{"formula": "GeAsTe3", "sg": "R-3", "case": "temperature: 300", "xc": "derived from AMSET without the carriers' screening of phonons (r2SCAN's bands fitted to HSE06's, with spin-orbit coupling), and from the phonons' Boltzmann equation (r2SCAN+rVV10)", "maximum p-type thermoelectric figure of merit at 600 K (κL scaled from 300 K)": 0.78}
{"formula": "ordered Hg0.5Zn0.5SnP2", "sg": "I-42m", "case": "temperature: 600, bands: hse06, carriers: holes, doping: 19", "xc": "derived from AMSET without the carriers' screening of phonons (r2SCAN's bands fitted to HSE06's, with spin-orbit coupling), and from the phonons' Boltzmann equation (r2SCAN+rVV10)", "maximum p-type thermoelectric figure of merit at 600 K (κL scaled from 300 K)": 0.47}
{"formula": "Cu2ZnSiTe3S", "sg": "Cm", "xc": "derived from AMSET without the carriers' screening of phonons (r2SCAN's bands fitted to HSE06's, with spin-orbit coupling), and from the phonons' Boltzmann equation (r2SCAN)", "maximum p-type thermoelectric figure of merit at 600 K (κL scaled from 300 K)": 0.28}
{"formula": "CaCd2Sb2", "sg": "P-3m1", "case": "temperature: 300", "xc": "derived from AMSET without the carriers' screening of phonons (r2SCAN's bands fitted to HSE06's, with spin-orbit coupling), and from the phonons' Boltzmann equation (r2SCAN+rVV10)", "maximum p-type thermoelectric figure of merit at 600 K (κL scaled from 300 K)": 0.63}
{"formula": "β-RuP4", "case": "temperature: 300", "xc": "derived from AMSET without the carriers' screening of phonons (r2SCAN's bands fitted to HSE06's, with spin-orbit coupling), and from the phonons' Boltzmann equation (r2SCAN)", "maximum p-type thermoelectric figure of merit at 600 K (κL scaled from 300 K)": 0.17}
{"formula": "In3SbTe3", "sg": "Cm", "case": "temperature: 300", "xc": "derived from AMSET without the carriers' screening of phonons (r2SCAN's bands fitted to HSE06's, with spin-orbit coupling), and from the phonons' Boltzmann equation (r2SCAN+rVV10)", "maximum p-type thermoelectric figure of merit at 600 K (κL scaled from 300 K)": 0.52}
{"formula": "CaSn4Te5", "sg": "I4/m", "case": "temperature: 300", "xc": "derived from AMSET without the carriers' screening of phonons (r2SCAN's bands fitted to HSE06's, with spin-orbit coupling), and from the phonons' Boltzmann equation (r2SCAN+rVV10)", "maximum p-type thermoelectric figure of merit at 600 K (κL scaled from 300 K)": 1.88}
{"formula": "Na2ZnSn4Ge", "sg": "Cc", "case": "temperature: 600, bands: hse06, carriers: holes, doping: 19", "xc": "derived from AMSET without the carriers' screening of phonons (r2SCAN's bands fitted to HSE06's, with spin-orbit coupling), and from the phonons' Boltzmann equation (r2SCAN)", "maximum p-type thermoelectric figure of merit at 600 K (κL scaled from 300 K)": 1.71}
{"formula": "LiCu2TaTe4", "sg": "P-42m", "case": "temperature: 300", "xc": "derived from AMSET without the carriers' screening of phonons (r2SCAN's bands fitted to HSE06's, with spin-orbit coupling), and from the phonons' Boltzmann equation (r2SCAN+rVV10)", "maximum p-type thermoelectric figure of merit at 600 K (κL scaled from 300 K)": 0.38}
{"formula": "Rb2TlGaSn4", "sg": "Cc", "case": "temperature: 300", "xc": "derived from AMSET without the carriers' screening of phonons (r2SCAN's bands fitted to HSE06's, with spin-orbit coupling), and from the phonons' Boltzmann equation (r2SCAN)", "maximum p-type thermoelectric figure of merit at 600 K (κL scaled from 300 K)": 1.94}
{"formula": "AgZn2BO4", "sg": "I-42m", "xc": "derived from AMSET without the carriers' screening of phonons (r2SCAN's bands fitted to HSE06's, with spin-orbit coupling), and from the phonons' Boltzmann equation (r2SCAN)", "maximum p-type thermoelectric figure of merit at 600 K (κL scaled from 300 K)": 0.12}
{"formula": "Th3Sb4", "sg": "I-43d", "case": "temperature: 300", "xc": "derived from AMSET without the carriers' screening of phonons (r2SCAN's bands fitted to HSE06's, with spin-orbit coupling), and from the phonons' Boltzmann equation (r2SCAN)", "maximum p-type thermoelectric figure of merit at 600 K (κL scaled from 300 K)": 0.84}
{"formula": "BaCdPbP2", "sg": "R-3m", "case": "temperature: 300", "xc": "derived from AMSET without the carriers' screening of phonons (r2SCAN's bands fitted to HSE06's, with spin-orbit coupling), and from the phonons' Boltzmann equation (r2SCAN+rVV10)", "maximum p-type thermoelectric figure of merit at 600 K (κL scaled from 300 K)": 0.31}
{"formula": "PbThTe3", "sg": "Fddd", "case": "temperature: 300", "xc": "derived from AMSET without the carriers' screening of phonons (r2SCAN's bands fitted to HSE06's, with spin-orbit coupling), and from the phonons' Boltzmann equation (r2SCAN)", "maximum p-type thermoelectric figure of merit at 600 K (κL scaled from 300 K)": 0.47}
{"formula": "MgGa2SiAs4", "sg": "I-42m", "xc": "derived from AMSET without the carriers' screening of phonons (r2SCAN's bands fitted to HSE06's, with spin-orbit coupling), and from the phonons' Boltzmann equation (r2SCAN)", "maximum p-type thermoelectric figure of merit at 600 K (κL scaled from 300 K)": 0.15}
{"formula": "Th3P4-type Hf3N4", "xc": "derived from AMSET without the carriers' screening of phonons (r2SCAN's bands fitted to HSE06's, with spin-orbit coupling), and from the phonons' Boltzmann equation (r2SCAN)", "maximum p-type thermoelectric figure of merit at 600 K (κL scaled from 300 K)": 0.19}